Calculated properties

| crystal | symmetry | case | theory | remark | energy of formation [eV] |
|---|---|---|---|---|---|
| Ba2PtZn3Ga4 | P-4m2 | neutral Ba interstitial, 30-atom cell, from the pure elements | DFT (r2SCAN) | doubtful | 3.23 |
| TiNb2Al2 | P4/mbm, No. 127 | neutral Ti monovacancy (V_{Ti}), 30-atom cell, chemical potentials of the pure elements | PET-OMAD-S (machine-learned potential) | - | 3.26 |
| Zn3GaAl12 | P4/mmm, No. 123 | neutral Zn monovacancy (V_{Zn}) (site 1 of 2), 32-atom cell, chemical potentials of the pure elements | PET-OMat-S (machine-learned potential) | - | 0.53 |
| GaAl6P2As5 | R3m, No. 160 | neutral As monovacancy (V_{As}) (site 3 of 5), 42-atom cell, chemical potentials of the pure elements | MACE-MPA-0 (machine-learned potential) | - | 3.33 |
| Pd5BiAs | P4/mmm | neutral Bi-on-As antisite, 28-atom cell, from the pure elements | DFT (r2SCAN) | - | 1.45 |
| SrCuBiS3 | Cmcm, No. 63 | neutral S monovacancy (V_{S}) (6-fold site), 36-atom cell, chemical potentials of the pure elements | MACE-MPA-0 (machine-learned potential) | - | 2.44 |
| GeSi13C2 | Cm | neutral Si vacancy (site 8 of 10), 32-atom cell, from the pure elements | vdW-DF-C09 | doubtful: it includes the strain energy of another functional's geometry | 1.73 |
| Mg14AlSn | Amm2, No. 38 | neutral Al on the Mg site (Al_{Mg}) (site 2 of 7), 32-atom cell, chemical potentials of the pure elements | DFT (PBEsol) | doubtful: the k-mesh, or the interpolation on it, may be too coarse | 0.17 |
| Ni6AlTe2 | Cm, No. 8 | neutral Te interstitial (Te_{i}), 36-atom cell, chemical potentials of the pure elements | r2SCAN+rVV10 | doubtful: it includes the strain energy of another functional's geometry | 2.38 |
| Sr3In7Ga4 | P-1, No. 2 | neutral Sr on the In site (Sr_{In}) (5-fold site), 28-atom cell, chemical potentials of the pure elements | MACE-MPA-0 (machine-learned potential) | - | 0.23 |
| Sc2Zn2O5 | P-3m1 | neutral Zn vacancy, 36-atom cell, from the pure elements | MACE-MPA-0 (machine-learned potential) | - | 2.48 |
| Pt5SSe8Te | P3m1, No. 156 | neutral S on the Pt site (S_{Pt}) (site 1 of 5), 45-atom cell, chemical potentials of the pure elements | rVV10 | - | 1.71 |